trigonal SrSbBiO6 (space group P312), +1.5% uniaxial strain parallel to [11-20] by OFR2 => volume 15.3 Å³ per atom
LiIrSe2 (space group R-3m), +3% biaxial strain in the (11-20) plane by WC => calculated energy gap 0.58 eV
tetragonal TiGa2Al (space group I-4m2) by DFT-PBEsol => density of states N(E) averaged over approximately EF ± 0.2 eV 0.368 states/eV per atom, Fermi-surface average of vF 5.418 10⁵ m/s, arithmetic mean of the Voigt and Reuss shear moduli 86.68 GPa, VRH-averaged elastic modulus E 207.4 GPa, elastic stiffness constant C11 206.9 GPa, elastic stiffness constant C12 98.53 GPa
tetragonal WGeSi (space group P4/mmm) by DFT-PBEsol => formation energy from the elements -0.22 eV per atom
triclinic CsZnSbBrCl5 (space group P1) by DFT-PBEsol => bulk modulus B 15 GPa
orthorhombic TiZrW2N4 (space group Amm2) by PET-OMAD-S (machine-learned potential) => volume 10.3 Å³ per atom
rhombohedral NaCaSeCl (space group R3m) by DFT-PBEsol => formation energy from the elements -1.84 eV per atom
tetragonal CsCaAs (space group P4/nmm) by SevenNet-l3i5 (machine-learned potential) => formation energy from the elements -0.87 eV per atom